Within r2SCAN+rVV10 on rescaled r2SCAN geometries, an interstitial sulfur atom in cubic Al3Sc (Pm-3m) (p(S2) = 1 bar, compound formation neglected) (remark: not checked against measurements) is found to have a log10 of the sulfur solubility (atoms per host atom) at 100 °C of -22.3, a log10 of the sulfur solubility (atoms per host atom) at 400 °C of -14.2 and a log10 of the sulfur solubility (atoms per host atom) at 800 °C of -10.3.

Hf-doped zinc-blende Al0.67Sc0.33N (18.8% of cation sites) with 6.25% compensating cation vacancies (fully relaxed, single Al20Sc16Hf9N48 SQS) was studied in HSE06 on r2SCAN+rVV10 geometries (remark: this method missed its lab check), where its computed E_gap (counting any defect levels) equals 2.39 eV.

A defect pair of an interstitial fluorine atom and a germanium atom occupying a silicon lattice site in low quartz (SiO2) (charge 0, spin 1/2, about C1 symmetry, nucleus: O with 2 Si at 1.61 Å, 2.75 Å from the atom with the most spin) was studied in PBEsol on HSE06 geometries (remark: HSE06, which gave the structure, may spread the hole too far), where its isotropic part of the ¹⁷O hyperfine tensor equals -6.24 MHz, its anisotropic ¹⁷O hyperfine coupling constant b (A∥ = a + 2b) equals -3.80 MHz, its electric quadrupole interaction constant eQV_zz/h of O-17 equals -5.24 MHz and its net unpaired spin inside the atomic Voronoi polyhedron equals 0.022 electrons.

the MoOBr4 adsorbate on the mixed molybdenum/nitrogen termination of beta-Mo2N(001) was studied in detailed balance with unit sticking on r2SCAN+rVV10//rev-vdW-DF2 (remark: the same calculation in rev-vdW-DF2 missed its lab check on binding energies), where its log₁₀ of the desorption rate coefficient in s⁻¹ at 200 °C equals -57.4, its log₁₀ of the desorption rate coefficient in s⁻¹ at 300 °C equals -44.2 and its log₁₀ of the desorption rate coefficient in s⁻¹ at 400 °C equals -35.0.

An O atom (bonded to 1 In, 1 Ga and 1 Zn at 1.82 to 2.06 Å) in InGaZnO4 in a low-density amorphous state at 5.24 g/cm³ (defect-free, melt-quenched sample 1) was studied in r²SCAN (remark: such values missed their lab check; a learned potential made the glass), where its ¹⁷O NMR quadrupolar coupling parameter C_Q equals 5.42 MHz and its electric field gradient asymmetry parameter equals 0.61.

the gas-phase dissociative electron attachment e⁻ + CF3CF=CH2 → CH2CFCF2⁻ + F (parent molecule: 2,3,3,3-tetrafluoropropene) was studied in PBE0-D3(BJ)//ωB97X-D3(BJ) (remark: not checked against measurements), where its minimum energy thermochemically required for the reaction at 0 K equals 3.83 eV.

The reaction Hf(OiPr)4 → Hf(OiPr)3* + OiPr* (Hf(OiPr)4 = tetraisopropoxohafnium) on bare W(110) (1.48 nm² cell) was studied in r2SCAN+rVV10 (remark: this method missed its lab check on barriers; a lower path may exist), where its activation barrier from the adsorbed state equals 0.53 eV and its ETS relative to the separated reactants equals -3.48 eV.

Within DD-PBE0 on r2SCAN geometries, an additional molybdenum atom in the amorphous Si4O5N2 matrix (+2 charge state, Fermi level at the middle of the gap, averaged over supercells using the most stable site in each) (remark: not checked against measurements; a learned potential made the glass) is found to have a solution energy (atomic Mo reference) of -1.39 eV.

the aqueous cleavage of the Ga-O bond of Ga(OH)2(H2O)-OZn(OH)(H2O)2 (a cluster model of an oxide of In, Ga, Zn or Sn, such as IGZO or ITO) by HF2⁻ (pathway with the entering group first bound to the metal, at 1 M etchant with 3 more explicit waters) was studied in ωB97M-V/SMD//B3LYP-D4 (remark: this method missed its lab check; the change with temperature is unreliable; the metal has fewer neighbors than in many solids, so may react far more easily than its film; the metal may hold too few waters; ωB97M-V's barriers on metals are below measured ones; forms with a further bridge, which can be much lower, were left out), where its activation free energy at 80 °C (largest rise from the reactants or any earlier minimum, on or off the pathway) equals 28.0 kJ/mol and its log10(k_Eyring/s⁻¹) per bond at 80 °C with 1 mol/L etchant equals 8.7.

SiH2Cl* → SiHCl* + H* on Ru(0001) was studied in harmonic transition-state theory on r2SCAN+rVV10//rev-vdW-DF2 (remark: the same calculation in rev-vdW-DF2 missed its lab check on barriers), where its lg(k_fwd/s⁻¹) at 200 °C equals 10.1, its lg(k_fwd/s⁻¹) at 300 °C equals 10.6, its lg(k_fwd/s⁻¹) at 400 °C equals 11.0 and its log10 kb (s⁻¹ per site, unit coverages) at 300 °C equals 9.0.

gaseous InH2(NH3) (name: amminedihydridoindium) was studied in ωB97M-V//ωB97X-D3(BJ) (remark: not checked against measurements), where its VIE equals 6.52 eV, its adiabatic IE equals 5.58 eV, its vertical EA equals 0.27 eV, its adiabatic EA with the anion optimized to a complex of weakly interacting fragments equals 1.02 eV and its VDE (anion optimizes to a loose complex of fragments) equals 1.91 eV.

Within ωB97M-V//ωB97X-D3(BJ), dissociative electron capture by VCl3(NCO) in the gas phase giving VCl3 + NCO⁻ (remark: not checked against measurements) is found to have a minimum energy thermochemically required for the reaction at 0 K of -0.50 eV.

A Br atom (bonded to Si of the surface) of reacted SiBr4 (split into Br3Si (on Si) and Br (on Si)) on Si(100)-p(2×2) (clean, buckled dimers) (coverage = 0.85/nm2) was studied in HSE06 ΔSCF on r2SCAN+rVV10 geometries (remark: its lab check passed, but had no case like this; other products may be lower), where its Br 3d5/2 BE (vs. E_vac of the adsorbate-free surface, one-point calibration to experiment) equals 74.12 eV.

Within scalar-relativistic r2SCAN, the lithium–gallium neutral-atom pair in isolation (lowest unrestricted SCF solution located) is found to have a net number of unpaired spins at a separation of 1.3 Å of 2, a net number of unpaired spins at a separation of 1.4 Å of 2, a net number of unpaired spins at a separation of 1.5 Å of 2, a net number of unpaired spins at a separation of 1.6 Å of 2, a net number of unpaired spins at a separation of 1.8 Å of 2 and a net number of unpaired spins at a separation of 2 Å of 2.

Within RPBE, an O dangling bond (backed by one Si) near the interface of SiO2 on the polar faces of 4H-SiC (3.3 Å into the amorphous SiO2 from interface 1, the Si face, (0001), of 4H-SiC against SiO2, total charge 0, reaction: O-H + H′2 → O-H′ + HH′) (remark: one path at one site in one model; the same calculation in HSE06 missed its lab check) is found to have a forward energy barrier of 3.08 eV, a reverse barrier of 3.12 eV and a reaction energy ΔEr (EFS − EIS) of -0.03 eV.

Within RPBE, F trapped at a vacancy in Co (Fm-3m) (ferromagnetic, F next to 9 Co) is found to have a closest F-Co contact of 2.14 Å and a distance from F to the nearest ideal Co lattice site (vacant) of 0.58 Å.